Calculated properties

Sn2PtS4Se2, neutral Se monovacancy (next to 1 Pt and 2 Sn) in a sheet, 27-atom host supercell by GGA-PBEsol (remark: doubtful) -> EA 4.95 eV
Al2S2Se (C2/m), isolated sheet, 2 monolayers by HSE06+D3 -> EA 3.38 eV
P (P-3m1), isolated sheet, 2 monolayers by rev-vdW-DF2 -> EA 4.67 eV
TaWReS6 (Cm), sheet, 1 layer by HSE12s+SOC -> EA 4.44 eV
orthorhombic ZnSnN2 (100) (Pna2_1), film thickness 8.8 Å by GGA-PBEsol -> EA 4.88 eV
rhombohedral EuOF (0001), film thickness 12.8 Å by r²SCAN -> EA 5.71 eV
Cs2Ge3Te5 (010) (C2/m), film thickness 4.3 Å by HSE06 -> EA 3.47 eV
ordered In0.2Ga0.2Al0.6P (010) (Imm2), film thickness 7.8 Å by optB88-vdW -> EA 4.27 eV
YGaN2 (11-20) (P3m1), film thickness 3.5 Å by HSEsol -> EA 1.65 eV
ordered Cd0.2Zn0.8S (100) (Imm2), film thickness 7.7 Å by r²SCAN+D4 -> EA 3.55 eV
Cd2ZnSeTe2 (010) (Cmc2_1), film thickness 11.4 Å by GGA-PBEsol -> EA 4.06 eV
Sc2TiO5 (001) (Cmcm), film thickness 10.0 Å by SOGGA -> EA 3.87 eV
SbTeCl, isolated sheet by r²SCAN (remark: doubtful) -> EA 3.90 eV
Mg2HfO4 (010) (C2/m), film thickness 8.2 Å by r²SCAN -> EA 2.34 eV
MgZn2SSe2 (100) (Imm2), film thickness 9.9 Å by HSE12 -> EA 3.14 eV
ordered Cs0.5Rb0.5BrF (100) (I4mm), film thickness 8.3 Å by r²SCAN+SOC -> EA 2.77 eV